r2SCAN+U gives LiVO2 (Cmc21) an atomic volume of 9.2 A^3/atom.
hybrid DFT (HSE06) gives ZnBe2S3 (P-4m2) an atomic volume of 16.1 A^3/atom.
vdW-DF-cx predicts that tin(II) selenide (P4/nmm) has a heat of formation of -0.30 eV atom⁻¹. When SnSe (Pnma) is measured, the formation enthalpy is -88.7 kJ/mol.
DFT (r2SCAN) gives Na5Sn2 (R-3m) an atomic volume of 26.9 A^3/atom.